{"compound": "amorphous SiO2 with 4.1 OH/nm²", "system": "reaction O-H* + HfCl4 → O-HfCl3* + HCl at a full inhibitor layer of butanoic acid (bound by nPrCOOH + OH* → C4H7O2* + H2O; 3.4 per nm²), simulation cell cross-section 1.45 nm²", "method": "ωB97M-V//r2SCAN+rVV10", "remark": "not checked against measurements; from a constrained structure, not a true saddle; one patch of a glass that a learned potential made; the slab has a lower form", "TS energy relative to separated reactants [eV]": 0.25, "surface reaction barrier starting from the adsorbed state [eV]": 2.04, "TS energy on the inhibited surface relative to that on the uninhibited surface, each at its best site [eV]": 0.97}